DFT results

copper (Cu) (space group Fm3̄m, no. 225), solute Co on the (100) surface, substitutional Co on a top-layer Cu site at the step foot of unreconstructed vicinal (9 1̄ 1), 11.4 Å wide terraces, one Co every 7.6 Å along the [011] step direction | PBEsol | height above the unrelaxed step edge: -1.79 Å | offset from the unrelaxed step edge towards the lower terrace: 1.25 Å | shortest Co-Cu distance: 2.45 Å